isolated Ru adatom at a close-packed step edge of Ir(100) by transition-state theory on RPBE with r2SCAN+rVV10's prefactor (remark: the same calculation in r2SCAN+rVV10 missed its lab check on barriers; functionals disagree on its spin; the prefactor is assumed, and may be tenfold off) -> kex,down per path (T = 25 °C) 1e-07 s⁻¹, kex,down per path (T = 100 °C) 0.00083 s⁻¹, kex,down per path (T = 250 °C) 24 s⁻¹, kex,down per path (T = 400 °C) 7200 s⁻¹
Rh/Rh(111), single adatom at an A-type step with alternating Rh and Ti edge atoms by transition-state theory on RPBE with PBEsol's prefactor (remark: the same calculation in r2SCAN+rVV10 missed its lab check on barriers; the added element's arrangement is assumed; the prefactor is assumed, and may be tenfold off; only a scale, as the barrier is under 3 kT) -> kex,down per path (T = 250 °C) 1.3e+11 s⁻¹, kex,down per path (T = 400 °C) 2.4e+11 s⁻¹
isolated Cu atom adsorbed at the B-type ledge of Pt(111) (triangular microfacet geometry) by transition-state theory on RPBE with PBEsol's prefactor (remark: the same calculation in r2SCAN+rVV10 missed its lab check on barriers; the program warned about an electronic state; the prefactor is assumed, and may be tenfold off) -> kex,down per path (T = 25 °C) 0.054 s⁻¹, kex,down per path (T = 100 °C) 30 s⁻¹, kex,down per path (T = 250 °C) 40000 s⁻¹, kex,down per path (T = 400 °C) 2.2e+06 s⁻¹
isolated Co atom adsorbed at the B-type ledge of Cu(111) (triangular microfacet geometry) by transition-state theory on r2SCAN+rVV10 (remark: this method missed its lab check on barriers; the prefactor is assumed, and may be tenfold off) -> kex,down per path (T = 25 °C) 6.6e+09 s⁻¹, kex,down per path (T = 100 °C) 2.1e+10 s⁻¹, kex,down per path (T = 250 °C) 7.8e+10 s⁻¹
single Ru adatom at a B step (with a triangular microfacet) of Ru(0001), with Si in every third edge site by transition-state theory on RPBE with PBEsol's prefactor (remark: the same calculation in r2SCAN+rVV10 missed its lab check on barriers; functionals disagree on its spin; the added element's arrangement is assumed; the prefactor is assumed, and may be tenfold off) -> kex,down per path (T = 25 °C) 1e+08 s⁻¹, kex,down per path (T = 100 °C) 8.2e+08 s⁻¹, kex,down per path (T = 250 °C) 9e+09 s⁻¹, kex,down per path (T = 400 °C) 3.4e+10 s⁻¹
lone molybdenum adatom at a close-packed step on Mo(110) whose edge has indium in every second site by transition-state theory on RPBE with r2SCAN+rVV10's prefactor (remark: the same calculation in r2SCAN+rVV10 missed its lab check on barriers; the adatom is metastable, as it's lower once it enters or rearranges the surface; the added element's arrangement is assumed; the prefactor is assumed, and may be tenfold off) -> kex,down per path (T = 25 °C) 7.2 s⁻¹, kex,down per path (T = 100 °C) 1400 s⁻¹, kex,down per path (T = 250 °C) 580000 s⁻¹, kex,down per path (T = 400 °C) 1.6e+07 s⁻¹
one adsorbed Al atom at an A-type step (square, {100}-like step face) on Al(111) by transition-state theory on PBEsol with r2SCAN+rVV10's prefactor (remark: the same calculation in r2SCAN+rVV10 missed its lab check on barriers; the prefactor is assumed, and may be tenfold off; only a scale, as the barrier is under 3 kT) -> kex,down per path (T = 25 °C) 6.6e+11 s⁻¹, kex,down per path (T = 100 °C) 8.6e+11 s⁻¹, kex,down per path (T = 250 °C) 1.2e+12 s⁻¹, kex,down per path (T = 400 °C) 1.4e+12 s⁻¹
single Cu adatom at a type-A step edge (square microfacet) of Co(0001) by transition-state theory on r2SCAN+rVV10 with RPBE's prefactor (remark: this method missed its lab check on barriers; the prefactor is assumed, and may be tenfold off) -> kex,down per path (T = 25 °C) 930000 s⁻¹, kex,down per path (T = 100 °C) 1.7e+07 s⁻¹, kex,down per path (T = 250 °C) 4.5e+08 s⁻¹, kex,down per path (T = 400 °C) 2.8e+09 s⁻¹
a single Au adatom at an A step (with a square microfacet) of Au(111) by transition-state theory on r2SCAN+rVV10 (remark: this method missed its lab check on barriers; the prefactor is assumed, and may be tenfold off) -> kex,down per path (T = 25 °C) 3.8e+08 s⁻¹, kex,down per path (T = 100 °C) 1.9e+09 s⁻¹, kex,down per path (T = 250 °C) 1.2e+10 s⁻¹, kex,down per path (T = 400 °C) 3.5e+10 s⁻¹
a single Ru adatom at a close-packed step of W(110) by transition-state theory on PBEsol with r2SCAN+rVV10's prefactor (remark: the same calculation in r2SCAN+rVV10 missed its lab check on barriers; the prefactor is assumed, and may be tenfold off) -> kex,down per path (T = 25 °C) 6.1e-14 s⁻¹, kex,down per path (T = 100 °C) 8.1e-09 s⁻¹, kex,down per path (T = 250 °C) 0.0056 s⁻¹, kex,down per path (T = 400 °C) 9.8 s⁻¹